Simulation summary

When a pair of neutral Si and Ta atoms in vacuum (lowest potential curve found, separated-atom asymptote set to zero) is calculated with scalar-relativistic CCSD(T) (remark: not checked against measurements), the pair interaction energy at an interatomic distance of 0.25 Å is 9587.9 eV, the pair interaction energy at an interatomic distance of 0.3 Å is 6084.6 eV, the pair interaction energy at an interatomic distance of 0.5 Å is 1457.7 eV, the pair interaction energy at an interatomic distance of 0.6 Å is 794.1 eV, the pair interaction energy at an interatomic distance of 0.7 Å is 466.6 eV and the pair interaction energy at an interatomic distance of 0.8 Å is 291.6 eV.
When an isolated pair of neutral Co and Hg atoms (lowest electronic state found, relative to the separate atoms) is calculated with scalar-relativistic LDA (remark: not checked against measurements), the pair interaction energy at an interatomic distance of 1.4 Å is 28.94 eV, the pair interaction energy at an interatomic distance of 1.5 Å is 18.38 eV, the pair interaction energy at an interatomic distance of 1.6 Å is 11.44 eV, the pair interaction energy at an interatomic distance of 1.8 Å is 4.064 eV, the pair interaction energy at an interatomic distance of 2 Å is 0.753 eV and the pair interaction energy at an interatomic distance of 2.2 Å is -0.484 eV.
When a pair of neutral Ne and Sb atoms in vacuum (lowest potential curve found, separated-atom asymptote set to zero) is calculated with scalar-relativistic MP2 (remark: not checked against measurements), the pair interaction energy at an interatomic distance of 0.2 Å is 9266.7 eV, the pair interaction energy at an interatomic distance of 0.25 Å is 5704.2 eV, the pair interaction energy at an interatomic distance of 0.3 Å is 3765.7 eV, the pair interaction energy at an interatomic distance of 0.35 Å is 2628.5 eV, the pair interaction energy at an interatomic distance of 0.4 Å is 1885.7 eV and the pair interaction energy at an interatomic distance of 0.45 Å is 1365.3 eV.
We ran scalar-relativistic r2SCAN on a pair of neutral Ne and Sc atoms in vacuum (lowest potential curve found, separated-atom asymptote set to zero) (remark: not checked against measurements) and found that its pair interaction energy at an interatomic distance of 0.4 Å is 965.9 eV, its pair interaction energy at an interatomic distance of 0.45 Å is 711.1 eV, its pair interaction energy at an interatomic distance of 0.5 Å is 518.6 eV, its pair interaction energy at an interatomic distance of 0.6 Å is 284.2 eV, its pair interaction energy at an interatomic distance of 0.7 Å is 166.7 eV and its pair interaction energy at an interatomic distance of 0.8 Å is 104.9 eV.
We ran scalar-relativistic CCSD(T) on an isolated pair of neutral Ru and Xe atoms (lowest electronic state found, relative to the separate atoms) (remark: not checked against measurements) and found that its pair interaction energy at an interatomic distance of 0.35 Å is 8935.2 eV, its pair interaction energy at an interatomic distance of 0.4 Å is 6175.0 eV, its pair interaction energy at an interatomic distance of 0.45 Å is 4466.4 eV, its pair interaction energy at an interatomic distance of 0.5 Å is 3324.0 eV, its pair interaction energy at an interatomic distance of 0.6 Å is 1898.0 eV and its pair interaction energy at an interatomic distance of 0.8 Å is 666.6 eV.
When a pair of neutral C and Ni atoms in vacuum (lowest potential curve found, separated-atom asymptote set to zero) is calculated with scalar-relativistic LDA (remark: not checked against measurements), the pair interaction energy at an interatomic distance of 0.8 Å is 48.31 eV, the pair interaction energy at an interatomic distance of 0.9 Å is 25.21 eV, the pair interaction energy at an interatomic distance of 1 Å is 11.97 eV, the pair interaction energy at an interatomic distance of 1.1 Å is 3.980 eV, the pair interaction energy at an interatomic distance of 1.2 Å is -0.890 eV and the pair interaction energy at an interatomic distance of 1.3 Å is -3.746 eV.
When an isolated pair of neutral Ne and Kr atoms (lowest electronic state found, relative to the separate atoms) is calculated with scalar-relativistic r2SCAN (remark: this method missed its lab check on noble gases' repulsion below 80 eV), the pair interaction energy at an interatomic distance of 1.6 Å is 8.980 eV, the pair interaction energy at an interatomic distance of 1.8 Å is 4.496 eV, the pair interaction energy at an interatomic distance of 2 Å is 2.174 eV, the pair interaction energy at an interatomic distance of 2.2 Å is 1.018 eV, the pair interaction energy at an interatomic distance of 2.4 Å is 0.459 eV and the pair interaction energy at an interatomic distance of 2.6 Å is 0.195 eV.
We ran scalar-relativistic r2SCAN on a single gas-phase pair of neutral Br atoms (lowest potential curve found, separated-atom asymptote set to zero) (remark: not checked against measurements) and found that its pair interaction energy at an interatomic distance of 2.2 Å is -2.217 eV.
When a pair of neutral P and In atoms in vacuum (lowest potential curve found, separated-atom asymptote set to zero) is calculated with scalar-relativistic PBE0 (remark: not checked against measurements), the pair interaction energy at an interatomic distance of 2 Å is -0.276 eV and the pair interaction energy at an interatomic distance of 2.2 Å is -1.463 eV.
We ran scalar-relativistic Hartree-Fock on an isolated pair of neutral B and Sc atoms (lowest electronic state found, relative to the separate atoms) (remark: not checked against measurements) and found that its pair interaction energy at an interatomic distance of 0.1 Å is 7858.9 eV, its pair interaction energy at an interatomic distance of 0.125 Å is 5534.7 eV, its pair interaction energy at an interatomic distance of 0.15 Å is 4102.3 eV, its pair interaction energy at an interatomic distance of 0.2 Å is 2459.0 eV, its pair interaction energy at an interatomic distance of 0.25 Å is 1565.7 eV and its pair interaction energy at an interatomic distance of 0.3 Å is 1039.9 eV.
When a pair of neutral Cl and Nb atoms in vacuum (lowest potential curve found, separated-atom asymptote set to zero) is calculated with scalar-relativistic r2SCAN (remark: not checked against measurements), the pair interaction energy at an interatomic distance of 0.6 Å is 742.4 eV, the pair interaction energy at an interatomic distance of 0.7 Å is 459.9 eV, the pair interaction energy at an interatomic distance of 0.8 Å is 293.0 eV, the pair interaction energy at an interatomic distance of 0.9 Å is 186.6 eV, the pair interaction energy at an interatomic distance of 1 Å is 118.4 eV and the pair interaction energy at an interatomic distance of 1.1 Å is 76.59 eV.
We ran scalar-relativistic LDA on a pair of neutral Ne and Ti atoms in vacuum (lowest potential curve found, separated-atom asymptote set to zero) (remark: not checked against measurements) and found that its pair interaction energy at an interatomic distance of 0.125 Å is 10888.2 eV, its pair interaction energy at an interatomic distance of 0.15 Å is 7933.6 eV, its pair interaction energy at an interatomic distance of 0.2 Å is 4559.7 eV, its pair interaction energy at an interatomic distance of 0.25 Å is 2839.3 eV, its pair interaction energy at an interatomic distance of 0.3 Å is 1896.3 eV and its pair interaction energy at an interatomic distance of 0.35 Å is 1341.4 eV.
We ran scalar-relativistic Hartree-Fock on a pair of neutral Ar and Rh atoms in vacuum (lowest potential curve found, separated-atom asymptote set to zero) (remark: not checked against measurements) and found that its pair interaction energy at an interatomic distance of 1.2 Å is 51.27 eV, its pair interaction energy at an interatomic distance of 1.3 Å is 35.02 eV, its pair interaction energy at an interatomic distance of 1.4 Å is 24.20 eV, its pair interaction energy at an interatomic distance of 1.5 Å is 16.85 eV, its pair interaction energy at an interatomic distance of 1.6 Å is 11.66 eV and its pair interaction energy at an interatomic distance of 1.8 Å is 5.770 eV.
When a pair of neutral P and Bi atoms in vacuum (lowest potential curve found, separated-atom asymptote set to zero) is calculated with scalar-relativistic r2SCAN (remark: not checked against measurements; lacks spin-orbit coupling, which matters here), the pair interaction energy at an interatomic distance of 1.6 Å is 10.69 eV, the pair interaction energy at an interatomic distance of 1.8 Å is 1.894 eV, the pair interaction energy at an interatomic distance of 2 Å is -1.821 eV and the pair interaction energy at an interatomic distance of 2.2 Å is -2.966 eV.
We ran scalar-relativistic PBE0 on a pair of neutral Si and In atoms in vacuum (lowest potential curve found, separated-atom asymptote set to zero) (remark: not checked against measurements) and found that its pair interaction energy at an interatomic distance of 0.25 Å is 7417.5 eV, its pair interaction energy at an interatomic distance of 0.3 Å is 4930.9 eV, its pair interaction energy at an interatomic distance of 0.35 Å is 3432.6 eV, its pair interaction energy at an interatomic distance of 0.4 Å is 2417.5 eV, its pair interaction energy at an interatomic distance of 0.45 Å is 1737.9 eV and its pair interaction energy at an interatomic distance of 0.5 Å is 1280.8 eV.
We ran scalar-relativistic Hartree-Fock on an isolated pair of neutral He and Ba atoms (lowest electronic state found, relative to the separate atoms) (remark: not checked against measurements) and found that its pair interaction energy at an interatomic distance of 0.35 Å is 676.0 eV, its pair interaction energy at an interatomic distance of 0.4 Å is 492.4 eV, its pair interaction energy at an interatomic distance of 0.45 Å is 370.9 eV, its pair interaction energy at an interatomic distance of 0.5 Å is 286.0 eV, its pair interaction energy at an interatomic distance of 0.6 Å is 176.1 eV and its pair interaction energy at an interatomic distance of 0.7 Å is 111.1 eV.
We ran scalar-relativistic PBE0 on an isolated pair of neutral Ar and Ge atoms (lowest electronic state found, relative to the separate atoms) (remark: not checked against measurements) and found that its pair interaction energy at an interatomic distance of 0.5 Å is 1121.1 eV, its pair interaction energy at an interatomic distance of 0.6 Å is 607.4 eV, its pair interaction energy at an interatomic distance of 0.7 Å is 355.8 eV, its pair interaction energy at an interatomic distance of 0.8 Å is 224.4 eV, its pair interaction energy at an interatomic distance of 0.9 Å is 148.4 eV and its pair interaction energy at an interatomic distance of 1 Å is 100.0 eV.
When an isolated pair of neutral B and Te atoms (lowest electronic state found, relative to the separate atoms) is calculated with scalar-relativistic ωB97M-V (remark: not checked against measurements), the pair interaction energy at an interatomic distance of 0.15 Å is 8597.4 eV, the pair interaction energy at an interatomic distance of 0.2 Å is 5050.1 eV, the pair interaction energy at an interatomic distance of 0.25 Å is 3165.2 eV, the pair interaction energy at an interatomic distance of 0.3 Å is 2084.5 eV, the pair interaction energy at an interatomic distance of 0.35 Å is 1442.7 eV and the pair interaction energy at an interatomic distance of 0.4 Å is 1041.8 eV.
When a pair of neutral P and Sc atoms in vacuum (lowest potential curve found, separated-atom asymptote set to zero) is calculated with scalar-relativistic Hartree-Fock (remark: not checked against measurements), the pair interaction energy at an interatomic distance of 1.6 Å is 7.084 eV, the pair interaction energy at an interatomic distance of 1.8 Å is 2.927 eV and the pair interaction energy at an interatomic distance of 2 Å is 0.933 eV.
We ran scalar-relativistic ωB97M-V on a pair of neutral C and Ta atoms in vacuum (lowest potential curve found, separated-atom asymptote set to zero) (remark: not checked against measurements) and found that its pair interaction energy at an interatomic distance of 0.2 Å is 6994.0 eV, its pair interaction energy at an interatomic distance of 0.25 Å is 4252.1 eV, its pair interaction energy at an interatomic distance of 0.3 Å is 2769.4 eV, its pair interaction energy at an interatomic distance of 0.35 Å is 1870.0 eV, its pair interaction energy at an interatomic distance of 0.4 Å is 1293.3 eV and its pair interaction energy at an interatomic distance of 0.45 Å is 917.1 eV.
We ran scalar-relativistic CCSD(T) on a pair of neutral Fe and Ru atoms in vacuum (lowest potential curve found, separated-atom asymptote set to zero) (remark: not checked against measurements; less sure, as one determinant describes the pair poorly) and found that its pair interaction energy at an interatomic distance of 1 Å is 102.5 eV, its pair interaction energy at an interatomic distance of 1.6 Å is 2.179 eV, its pair interaction energy at an interatomic distance of 1.8 Å is -1.029 eV and its pair interaction energy at an interatomic distance of 2 Å is -1.662 eV.
When a pair of neutral S and K atoms in vacuum (lowest potential curve found, separated-atom asymptote set to zero) is calculated with scalar-relativistic MP2 (remark: not checked against measurements), the pair interaction energy at an interatomic distance of 1 Å is 83.63 eV, the pair interaction energy at an interatomic distance of 1.1 Å is 53.51 eV, the pair interaction energy at an interatomic distance of 1.2 Å is 34.84 eV, the pair interaction energy at an interatomic distance of 1.3 Å is 23.27 eV, the pair interaction energy at an interatomic distance of 1.4 Å is 16.02 eV and the pair interaction energy at an interatomic distance of 1.5 Å is 11.30 eV.
When an isolated pair of neutral P and Ir atoms (lowest electronic state found, relative to the separate atoms) is calculated with scalar-relativistic r2SCAN (remark: not checked against measurements; lacks spin-orbit coupling, which matters here), the pair interaction energy at an interatomic distance of 1.5 Å is 5.176 eV, the pair interaction energy at an interatomic distance of 1.6 Å is 0.476 eV, the pair interaction energy at an interatomic distance of 1.8 Å is -3.771 eV and the pair interaction energy at an interatomic distance of 2 Å is -4.454 eV.
We ran scalar-relativistic MP2 on a pair of neutral Mn and Sr atoms in vacuum (lowest potential curve found, separated-atom asymptote set to zero) (remark: not checked against measurements) and found that its pair interaction energy at an interatomic distance of 0.35 Å is 4351.8 eV, its pair interaction energy at an interatomic distance of 0.4 Å is 2990.2 eV, its pair interaction energy at an interatomic distance of 0.45 Å is 2139.4 eV, its pair interaction energy at an interatomic distance of 0.5 Å is 1571.9 eV, its pair interaction energy at an interatomic distance of 0.6 Å is 888.2 eV and its pair interaction energy at an interatomic distance of 0.7 Å is 523.9 eV.